Simulation summary

AgAuCuZn intermetallic (space group Pmmm, orthorhombic) by GGA-PBEsol => lowest zone-centre optic mode frequency (negative when imaginary) 91.10 cm^-1
cadmium indium tin oxide (CdIn2SnO6) (space group R-3, rhombohedral) by DFT-LDA (remark: doubtful) => harmonic mean of the directional hole effective masses 1.435 mₑ
cubic perovskite CsCaBr3 (space group Pm-3m) by GGA-PBEsol => mean atomic volume 36.0 Å³/atom
cadmium scandium oxide (CdSc3O) (space group Pm-3m, cubic) by BLYP => calculated VBM–CBM gap 0.00 eV
Co2PdPt5 intermetallic (space group I4/mmm, tetragonal) by EAM (force field) => arithmetic mean of the Voigt and Reuss shear moduli 79.14 GPa, Hill Young's modulus E_H 216.9 GPa, highest Γ-point phonon frequency of the simulation cell 229.1 cm^-1, Poisson's ratio from the Hill-averaged bulk and shear moduli 0.370, longitudinal sound velocity v_l (polycrystalline) 4.636 km/s, transverse sound velocity v_t of the polycrystalline aggregate 2.103 km/s
Ag2GeTe3 (space group Cmc2_1, orthorhombic) by r²SCAN => ρ 5.916 g/cc, mean NN distance 2.652 Å, lattice constant a 13.33 Å, b lattice parameter 7.723 Å, lattice constant c 7.319 Å, mean shortest distance from Te to any other atom 2.600 Å
ordered In0.2Ga0.4Al0.4N (space group R3m, rhombohedral) by optB88-vdW => harmonic mean of the directional hole effective masses 0.632 mₑ
rubidium indium scandium sulfide (Rb2InScS4) (space group P-3m1, trigonal) by r²SCAN => lattice constant a 3.885 Å, lattice constant c 15.20 Å, ρ 3.836 g/cc, mean NN distance 2.805 Å
AgIn intermetallic (space group P4/nmm, tetragonal) by HSE03+SOC => average DOS within approximately ±0.2 eV of the Fermi level 0.371 states/eV per atom
CaY2Au3 intermetallic (space group P4/mmm, tetragonal) by WC => formation energy -0.86 eV per atom
cadmium zinc selenide (CdZn6Se7) (space group R3m, rhombohedral) by MACE-MPA-0 (machine-learned potential) => arithmetic mean of the Voigt and Reuss shear moduli 22.95 GPa, Hill Young's modulus E_H 60.29 GPa, elastic stiffness constant C11 90.75 GPa, elastic stiffness constant C12 37.44 GPa, elastic stiffness constant C13 31.51 GPa, elastic stiffness constant C33 102.4 GPa
TiAu3 intermetallic (space group I4/mmm, tetragonal) by GGA-PBEsol => electrical resistivity at 300 K 36.0 μΩ-cm
Co3Zn (space group P-6m2) by MVS => average DOS within approximately ±0.2 eV of the Fermi level 0.918 states/eV per atom, mean Fermi speed 2.591 10⁵ m/s, spin polarization near the Fermi level -71.48 %, largest atomic spin magnetic moment 1.844 μB
α-Sr2VO4 (space group I4/mmm), +1% biaxial strain in the (001) plane by r2SCAN+rVV10 => average DOS within approximately ±0.2 eV of the Fermi level 0.329 states/eV per atom, spin polarization near the Fermi level 97.28 %, largest atomic spin magnetic moment 0.995 μB
Li2Al2SSe3 (space group C2) by PET-OMAD-S+D3(BJ) (machine-learned potential) => mean atomic volume 21.1 Å³/atom
Ga2Se2S (space group Cm, monoclinic) by sX-LDA (remark: doubtful: it includes the strain energy of another functional's geometry) => energy of mixing ΔE_mix (reference states: Ga2S3 and Ga2Se3, both in space group Cmc21) 9.788 meV/atom